{"compound": "Mg9In2Bi", "space_group": "P4/mmm", "method": "DFT-r2SCAN", "elastic shear modulus [GPa]": 20.9, "elastic modulus (E) [GPa]": 54.2, "lateral contraction ratio ν": 0.29, "density ρ [g/cc]": 3.99, "bulk modulus B [GPa]": 44.0, "elastic anisotropy (universal index)": 0.04}
{"compound": "KLiPa2Se5", "space_group": "I4/mcm", "method": "r²SCAN+rVV10", "unsigned on-site spin magnetic moment (Pa, w/ SOC) [μ_B]": 0.76, "total ms (with SOC) [μB per formula unit]": 1.85}
{"compound": "HfTiPdCu", "space_group": "P4mm", "method": "DFT-r2SCAN", "reflectivity (450 nm) [%]": 54, "reflectivity (550 nm) [%]": 57, "reflectivity (633 nm) [%]": 51, "reflectivity (650 nm) [%]": 50}
{"compound": "TaCrGaC", "space_group": "P63mc", "method": "DFT-r2SCAN", "real permittivity ε′ at 633 nm": 7.3, "dielectric loss factor ε″ at 633 nm wavelength": 20}